DFT results

PdCo4Fe5 [P4/m, #83] | MACE-MPA-0 (machine-learned potential) (remark: without LO-TO splitting) | highest zone-center phonon frequency: 256 cm⁻¹
ordered Mg0.75Zn0.25La [P4/mmm, #123], neutral magnesium monovacancy (8-fold site), 32-atom cell | hybrid DFT (HSE06) | density of states within about 0.4 eV of the Fermi level: 0.892 states/eV per atom
In2TeS4 [I4/m, #87], (1 0 0) surface plane, 10.9 Å film | WC | ionization potential: 5.88 eV
Li2HgSiSe4 [I-42m] | DFT (PBEsol) | elastic Debye temperature: 197.2 K
Ti3MnFe2 [P4/mmm], Cu substituting for Mn, 1 in 4 | r2SCAN+rVV10 | density of states within about 0.4 eV of the Fermi level: 0.451 states/eV per atom | net spin moment of the cell: 0.000 μB | largest spin moment on one atom: 0.000 μB
HfGa2-type Al2Ti, gold atom occupying an aluminum lattice site (next to 8 Al and 4 Ti), 1 in 16 | DFT (PBEsol) | lattice constant a: 3.930 Å | lattice constant c: 24.21 Å | mean distance from the doped site to its 12 nearest neighbours: 2.809 Å | change in volume per atom: 0.172 %
Al2Ru3Ti [P-3m1, #164], (11-20) surface plane, 8.5 Å film | AM05 (remark: doubtful: it includes the strain energy of another functional's geometry) | surface energy: 2.70 J/m²
Cd4Rb4O2SeS3 [P1, #1] | DFT (r2SCAN) | volume: 25.9 Å³ per atom
ordered MgPbSe1.5Te0.5 [P1, #1], neutral lead monovacancy (next to 4 Se and 2 Te), 32-atom cell, from the pure elements | BLYP+D3 (remark: doubtful: it includes the strain energy of another functional's geometry) | formation energy: 2.42 eV
Ni3Mg2Si [R-3m, #166], neutral magnesium on the nickel site, 24-atom cell, from the pure elements | rev-vdW-DF2 (remark: doubtful: it includes the strain energy of another functional's geometry) | formation energy: 1.74 eV
ZnLi2Si [P6_3/mmc, #194], (0001) surface plane, 8.1 Å film | hybrid DFT (HSE06) | work function: 2.28 eV
LaVO3, (100) film, about 8 Å thick, with Se for the outermost O | DFT (PBEsol) | density of states within about 0.2 eV of the Fermi level: 0.587 states/eV per atom | spin polarisation near the Fermi level: 98.74 % | largest spin moment on one atom: 1.534 μB